## atomic O on the TiN(100) surface, 7 O* per cell, areal density 9.8 nm⁻², weakest-binding O at its minimum-energy site, other O* staying adsorbed
rev-vdW-DF2 results
remark: metastable, as a structure with a displaced host atom lies over 1 eV lower
signed vertical distance of O above the clean slab's top atoms: 2.05 Å
O–Ti NN distance: 1.62 Å
r(O···O) to the closest other O in the layer: 3.00 Å
atoms-in-molecules (AIM) charge of oxygen: -0.68 e